[PBEsol] MgAu2TiGe2 in R3m, No. 160, P-for-Ge substitution (10-fold site), 1 in 8: substitution energy E_sub = 0.7 eV
[PBEsol] V4Sn3GeH4 in P-6m2, No. 187: ΔH_f = -0.1 eV/atom
[rSCAN] W4GeSi7 in Amm2, No. 38, neutral H at an interstitial site, 36-atom cell, from the pure elements (remark: doubtful: it includes the strain energy of another functional's geometry): formation enthalpy = 1.5 eV
[r2SCAN+rVV10] yttrium hexaboride (YB6) in Pm-3m, No. 221, Hf-for-Y substitution, 1 in 8 (remark: doubtful: it includes the strain energy of another functional's geometry): substitution energy E_sub = 3.9 eV
[PBEsol] Ti2GaSeS2 (100) surface in C2, No. 5, 3.5 Å film: average nearest-neighbor distance = 2.440 Å, film thickness (nucleus to nucleus) = 3.006 Å, shortest nearest-neighbor distance = 2.368 Å
[MACE-MPA-0+D3(BJ) (machine-learned potential)] ScAlIn2O6 in R3: G_VRH = 83.60 GPa, VRH Young's modulus = 216.8 GPa, maximum zone-centre vibrational frequency of the computational cell = 647.6 cm^-1, mixing enthalpy with respect to R3c ScInO3 and R3c AlInO3 = 12.84 meV/atom, Voigt-Reuss-Hill Poisson ratio ν_VRH = 0.297, speed of sound (longitudinal, polycrystalline) = 7.063 km s⁻¹
[HSE06@PBE] yttrium monoaluminate (YAlO3) in R-3c, No. 167, (11-20) facet, 5.3 Å film: computed direct gap E_g,dir = 5.536 eV
[PBEsol] TiCrN2 in P4/mmm: ΔH_f = -1.3 eV/atom
[PBE] YNbO4 in P2/c, (001) surface, 7.9 Å film: ionization potential = 6.9 eV
[rSCAN] Li8Ge2SO7 in Pm, No. 6 (remark: doubtful: it includes the strain energy of another functional's geometry): ΔH_f = -2.0 eV/atom
[PBE+D3(BJ)] WMoS4 in P-6m2, No. 187, Nb-for-W substitution, 1 in 4: lattice parameter a = 3.176 Å, c lattice constant = 11.94 Å, mean dopant-site bond length (CN = 6) = 2.434 Å, volumetric strain based on volume per atom = 0.265 %
[PBEsol] TiNb4AlC2 in P-6m2, (11-20) surface, 6.1 Å film: average nearest-neighbor distance = 2.254 Å, film thickness (nucleus to nucleus) = 4.533 Å, shortest nearest-neighbor distance = 2.043 Å
[PBE] LaYNb2O8 in C2, N substituting for O (site 4 of 4), 1 in 16: lattice parameter a = 7.825 Å, b lattice parameter = 11.38 Å, c lattice constant = 5.506 Å, d_avg (doped site to nearest atom) = 1.972 Å, volumetric strain based on volume per atom = -0.095 %
[r2SCAN+D3(BJ)] ZrTi4N5 in C2/m, No. 12: average DOS within approximately ±0.4 eV of the Fermi level = 0.399 states/eV per atom
[MACE-MPA-0 (machine-learned potential)] W3SiGe5 in Fmm2, No. 42 (remark: without LO-TO splitting): highest-frequency Γ mode without LO–TO splitting = 299 cm^-1
[LDA] CoNiCu2Al6 in P3m1, neutral Al vacancy (next to 6 Al, 3 Co and 3 Cu), 30-atom cell, from the pure elements (remark: doubtful: it includes the strain energy of another functional's geometry): formation enthalpy = 3.1 eV